PBE+D4 predicts that a (101)-oriented Bi<sub>2</sub>O<sub>2</sub>Te surface [I4/mmm] (d<sub>slab</sub> = 7.7 Å) has an electron affinity (EA) of 3.29 eV. DFT (PBE) predicts that a (110)-oriented rock-salt HfC surface [Fm-3m] (d<sub>slab</sub> = 11.3 Å) (remark: doubtful: it includes the strain energy of another functional's geometry) has a surface formation energy of 3.64 J/m^2. In the lab, HfC (phase not stated) shows a mean surface energy of 2.13 J/m² (1723 K, multiphase equilibrium).